Simulation summary

At the r²SCAN level, the Ba3Pd2Ga2 (100) surface (Immm, no. 71) (film thickness 8.7 Å) shows a work function of 2.60 eV. At the PBEsol level, V_Cs⁰ (6-fold site) in Cs3GeF7 (P4/mbm, no. 127) (44-atom supercell, referenced to the pure elements) shows a formation energy of 5.70 eV.